transition-state theory on optB88-vdW//r²SCAN+rVV10 run on a-SiO2 with an OH site density of 4.1 sites/nm², RuO4 adsorbed on a full inhibitor layer of HCOOH (bound by HCOOH + OH* → CHO2* + H2O; 4.1 per nm²), less one molecule per cell,, 1.45 nm² supercell (remark: not checked against measurements; one patch of a glass that a learned potential made; the slab has a lower form; with estimated vibrations) finished: Arrhenius activation energy for molecular desorption (250 °C) = 0.64 eV, base-10 logarithm of the rate constant for desorption of the intact molecule in s⁻¹ at 150 °C = 7.8, base-10 logarithm of the rate constant for desorption of the intact molecule in s⁻¹ at 250 °C = 9.3, base-10 logarithm of the rate constant for desorption of the intact molecule in s⁻¹ at 350 °C = 10.2
transition-state theory on optB88-vdW//r²SCAN+rVV10 run on clean tungsten (110) surface, trimethoxy(phenyl)silane adsorbed, 1.13 nm² supercell (remark: not checked against measurements; crowded by its periodic images) finished: Arrhenius activation energy for molecular desorption (250 °C) = 3.80 eV, base-10 logarithm of the rate constant for desorption of the intact molecule in s⁻¹ at 150 °C = -23.4, base-10 logarithm of the rate constant for desorption of the intact molecule in s⁻¹ at 250 °C = -14.7, base-10 logarithm of the rate constant for desorption of the intact molecule in s⁻¹ at 350 °C = -8.9, base-10 logarithm of the rate constant for desorption of the intact molecule in s⁻¹ at 450 °C = -4.7
transition-state theory on r²SCAN+rVV10 run on a-Si3N4 slab terminated by NH2 (4.3 nm⁻²) and NH (4.3 nm⁻²), (cyclopentadienyl)trimethoxohafnium adsorbed on a full inhibitor layer of acetylacetone (enol) (bound by Hacac + NH2* → C5H7O2* + NH3; 3.4 per nm²), 1.16 nm² supercell (remark: not checked against measurements; one patch of a glass that a learned potential made; the slab has a lower form; with estimated vibrations) finished: Arrhenius activation energy for molecular desorption (250 °C) = 0.76 eV, log10(A_des / s⁻¹) for molecular desorption at 250 °C = 18.3, base-10 logarithm of the rate constant for desorption of the intact molecule in s⁻¹ at 150 °C = 9.3, base-10 logarithm of the rate constant for desorption of the intact molecule in s⁻¹ at 250 °C = 11.0, base-10 logarithm of the rate constant for desorption of the intact molecule in s⁻¹ at 350 °C = 12.2
transition-state theory on ωB97M-V//r²SCAN+rVV10 run on a-Al2O3 with an OH site density of 7.2 sites/nm², GeCl4 adsorbed, 1.11 nm² supercell (remark: not checked against measurements; includes a surface proton's move; one patch of a glass that a learned potential made; the slab has a lower form) finished: Arrhenius activation energy for molecular desorption (250 °C) = 0.81 eV, base-10 logarithm of the rate constant for desorption of the intact molecule in s⁻¹ at 150 °C = 7.4, base-10 logarithm of the rate constant for desorption of the intact molecule in s⁻¹ at 250 °C = 9.3, base-10 logarithm of the rate constant for desorption of the intact molecule in s⁻¹ at 350 °C = 10.5, base-10 logarithm of the rate constant for desorption of the intact molecule in s⁻¹ at 450 °C = 11.4
transition-state theory on rev-vdW-DF2//r²SCAN+rVV10 run on clean ruthenium (0001) surface, tetrakis(dimethylamido)hafnium adsorbed on a full inhibitor layer of CF3COOH (bound by CF3COOH → C2O2F3* + ½ H2; 6.3 per nm²), 1.57 nm² supercell (remark: not checked against measurements; the adsorbed precursor is ionized, so this holds only at about one per cell; with estimated vibrations) finished: Arrhenius activation energy for molecular desorption (250 °C) = 0.69 eV, base-10 logarithm of the rate constant for desorption of the intact molecule in s⁻¹ at 150 °C = 10.9, base-10 logarithm of the rate constant for desorption of the intact molecule in s⁻¹ at 250 °C = 12.5
transition-state theory on rev-vdW-DF2//r²SCAN+rVV10 run on clean copper (111) surface, RuO4 adsorbed on a full inhibitor layer of HCOOH (bound by HCOOH → CHO2* + ½ H2; 6.7 per nm²), 1.48 nm² supercell (remark: not checked against measurements; the inhibitors move aside, over an unknown barrier; with estimated vibrations) finished: Arrhenius activation energy for molecular desorption (250 °C) = 0.89 eV, base-10 logarithm of the rate constant for desorption of the intact molecule in s⁻¹ at 150 °C = 6.4, base-10 logarithm of the rate constant for desorption of the intact molecule in s⁻¹ at 250 °C = 8.4, base-10 logarithm of the rate constant for desorption of the intact molecule in s⁻¹ at 350 °C = 9.8
transition-state theory on optB88-vdW//r²SCAN+rVV10 run on a-HfO2 with an OH site density of 6.7 sites/nm², tetrakis(dimethylamido)hafnium adsorbed on a full inhibitor layer of ethanol (bound by EtOH + OH* → C2H5O* + H2O; 5.9 per nm²), less one molecule per cell,, 1.19 nm² supercell (remark: not checked against measurements; one patch of a glass that a learned potential made; with estimated vibrations) finished: Arrhenius activation energy for molecular desorption (250 °C) = 0.99 eV, base-10 logarithm of the rate constant for desorption of the intact molecule in s⁻¹ at 150 °C = 7.3, base-10 logarithm of the rate constant for desorption of the intact molecule in s⁻¹ at 250 °C = 9.5, base-10 logarithm of the rate constant for desorption of the intact molecule in s⁻¹ at 350 °C = 11.1
transition-state theory on optB88-vdW//r²SCAN+rVV10 run on pristine (100) surface of TiN, tris(dimethylamino)(methyl)silane adsorbed, 1.16 nm² supercell (remark: not checked against measurements) finished: Arrhenius activation energy for molecular desorption (250 °C) = 1.12 eV, base-10 logarithm of the rate constant for desorption of the intact molecule in s⁻¹ at 150 °C = 7.8, base-10 logarithm of the rate constant for desorption of the intact molecule in s⁻¹ at 250 °C = 10.4, base-10 logarithm of the rate constant for desorption of the intact molecule in s⁻¹ at 350 °C = 12.1
transition-state theory on r²SCAN+rVV10 run on bare Mo(110), bis(ethylbenzene)molybdenum adsorbed on a full inhibitor layer of trimethoxy(propyl)silane (bound by Si(nPr)(OMe)3 → SiC5H13O2* + CH2O* + ½ H2; 2.0 per nm²), 1.54 nm² cell (remark: not checked against measurements; with estimated vibrations) finished: Arrhenius activation energy for molecular desorption (250 °C) = 0.74 eV, log10(A_des / s⁻¹) for molecular desorption at 250 °C = 18.4, base-10 logarithm of the rate constant for desorption of the intact molecule in s⁻¹ at 150 °C = 9.6, base-10 logarithm of the rate constant for desorption of the intact molecule in s⁻¹ at 250 °C = 11.3, base-10 logarithm of the rate constant for desorption of the intact molecule in s⁻¹ at 350 °C = 12.5
transition-state theory on optB88-vdW//r²SCAN+rVV10 run on native oxide of tungsten, modeled as amorphous WO3 with 4.1 OH per nm², HfCl4 adsorbed on a full inhibitor layer of bis(dimethylamino)dimethylsilane (bound by SiMe2(NMe2)2 + 2 H* → SiC4H13N* + C2H7N; 2.0 per nm²), less one molecule per cell,, 1.46 nm² supercell (remark: not checked against measurements; one patch of a glass that a learned potential made; with estimated vibrations) finished: Arrhenius activation energy for molecular desorption (250 °C) = 2.03 eV, base-10 logarithm of the rate constant for desorption of the intact molecule in s⁻¹ at 150 °C = -6.4, base-10 logarithm of the rate constant for desorption of the intact molecule in s⁻¹ at 250 °C = -1.8, base-10 logarithm of the rate constant for desorption of the intact molecule in s⁻¹ at 350 °C = 1.3
transition-state theory on r²SCAN+rVV10 run on a-Ta2O5 with an OH site density of 4.7 sites/nm², MoCl5 adsorbed on a full inhibitor layer of acetylacetone (enol) (bound by Hacac + OH* → C5H7O2* + H2O; 3.1 per nm²), less one molecule per cell,, 1.27 nm² supercell (remark: not checked against measurements; one patch of a glass that a learned potential made; the slab has a lower form; with estimated vibrations) finished: Arrhenius activation energy for molecular desorption (400 °C) = 1.41 eV, log10(A_des / s⁻¹) for molecular desorption at 400 °C = 17.3, base-10 logarithm of the rate constant for desorption of the intact molecule in s⁻¹ at 250 °C = 3.7, base-10 logarithm of the rate constant for desorption of the intact molecule in s⁻¹ at 400 °C = 6.7, base-10 logarithm of the rate constant for desorption of the intact molecule in s⁻¹ at 550 °C = 8.6
transition-state theory on optB88-vdW//r²SCAN+rVV10 run on clean C54-TiSi2(001), MoCl5 adsorbed on a full inhibitor layer of butanal (bound by butanal → C4H7O* + H*; 3.8 per nm²), 1.57 nm² supercell (remark: not checked against measurements; the inhibitors move aside, over an unknown barrier; the slab has a lower form; with estimated vibrations) finished: Arrhenius activation energy for molecular desorption (400 °C) = 2.50 eV, base-10 logarithm of the rate constant for desorption of the intact molecule in s⁻¹ at 250 °C = -4.7, base-10 logarithm of the rate constant for desorption of the intact molecule in s⁻¹ at 400 °C = 0.7, base-10 logarithm of the rate constant for desorption of the intact molecule in s⁻¹ at 550 °C = 4.1